DFT results

RbGd2CuSe4 [Cmcm], (011) surface, ending in Cu over Se and Se, from the bulk band edges by r²SCAN+rVV10 → CBM depth below vacuum 3.97 eV
Sr2Bi2O7(001) slab [Imma], terminated by half a plane of O over half a plane of Sr2Bi2, half a plane of O and O, from the bulk band edges by DFT (r2SCAN) → CBM depth below vacuum 5.62 eV